First-principles data

B2GP-PLYP-D3(BJ)//ωB97X-D3(BJ) gives the gas-phase dissociative ionization e⁻ + BH2(NEt2) → BH(NEt2) + H⁺ + 2 e⁻ (remark: not checked against measurements) a thermochemical threshold energy at 0 K of 18.03 eV. rev-vdW-DF2//r2SCAN+rVV10 gives the reaction Mo* + HCOOH(g) → Mo(HCOO)(g) + 0.5 H2(g) at the added Mo atom (originally bonded to 4 Mo) on Mo(110) with a single adatom (1.75 nm^2 surface supercell) (remark: not checked against measurements) an overall reaction energy per atom removed of 4.73 eV. HSE predicts that HgCsBr3 (Pm-3m) (at the r2SCAN equilibrium geometry) (remark: without dispersion, so weakly bound layers or chains may lie too far apart; its Fermi surface is small, so slight doping could change this greatly) has a mean Fermi velocity of 5.08 ×10⁵ m/s. PBEsol at r2SCAN's lattice gives phosphorus incorporated on the indium sublattice (PIn) in bixbyite In2O3 (charge +2, C2 symmetry, local vibrational mode: the highest of 4) (remark: its lab check passed, but had no case like this) a harmonic wavenumber of 936 cm-1. harmonic transition-state theory on optB88-vdW//rev-vdW-DF2 gives *MoO(OH) → *MoO2 + *H on Mo5Si3(110) (Si-terminated) (remark: the same calculation in rev-vdW-DF2 missed its lab check on barriers) a log10 of the forward rate constant in s⁻¹ (200 °C) of 3.2, a log10 of the forward rate constant in s⁻¹ (300 °C) of 4.9, a log10 of the forward rate constant in s⁻¹ (400 °C) of 6.0 and a log10 of the backward rate constant in s⁻¹ (300 °C, per site at unit coverages) of 1.8. RPBE-D3//r2SCAN+rVV10 gives RuCp2 adsorbed on hydroxylated monoclinic ZrO2(-111), with 4.5 bridging OH per nm² (non-dissociative adsorption, θ = 0.75 nm⁻²) (remark: not checked against measurements) an adsorption energy (negative if bound) of -0.87 eV. B2GP-PLYP-D3(BJ)//ωB97X-D3(BJ) predicts that the gas-phase dissociative ionization e⁻ + Ga(OH)3 → Ga(OH)2 + OH⁺ + 2 e⁻ (remark: not checked against measurements) has a thermochemical threshold energy at 0 K of 17.28 eV. B2GP-PLYP-D3(BJ)//ωB97X-D3(BJ) predicts that the gas-phase dissociative ionization e⁻ + ZnMe(NiPr2) → Zn(NiPr2)⁺ + CH3 + 2 e⁻ (remark: not checked against measurements; a ground state's spin is unsure) has a thermochemical threshold energy at 0 K of 10.15 eV. HSE gives Mo-substitutional Bi in freestanding ML 2H-MoS2 (remark: such values missed their lab check) a transition level above valence band (+1/0) of 0.26 eV, a transition level below conduction band (+1/0) of 1.96 eV, a transition level relative to the vacuum level (+1/0) of -6.11 eV, a transition level above valence band (0/-1) of 1.15 eV, a transition level below conduction band (0/-1) of 1.07 eV and a transition level relative to the vacuum level (0/-1) of -5.23 eV. HSE06 on r2SCAN geometries gives an O atom (bonded to 2 In and 1 Ga at 1.89 to 2.20 Å) in amorphous In-Ga oxide (In:Ga = 1:2) (defect-free, quenched sample 1) (remark: such values missed their lab check; a learned potential made the glass) a quadrupole coupling C_Q of ¹⁷O of 5.66 MHz. ωB97M-V//r2SCAN+rVV10 predicts that the reaction O-H* + HfCp2Cl2 → O-Hf(C5H5)Cl2* + CpH (HfCp2Cl2 = dichlorobis(cyclopentadienyl)hafnium) at a full inhibitor layer of bis(dimethylamino)dimethylsilane (bound by SiMe2(NMe2)2 + H* → SiC4H12N* + C2H7N; 1.7 per nm²) on non-crystalline HfO2 with 6.7 surface OH groups per square nanometer (simulation cell cross-section 1.19 nm²) (remark: not checked against measurements; includes a rearrangement of the surface; one patch of a glass that a learned potential made) has a reaction energy (from the separated reactants to the adsorbed products) of -0.75 eV and a reaction energy (from the separated reactants to the separated products) of -0.17 eV. rev-vdW-DF2 gives the elementary step WOF4* + * → WOF3* + F* on W(110) (remark: this method puts whole depositions too far uphill) a reaction energy (each species adsorbed separately) of -0.76 eV.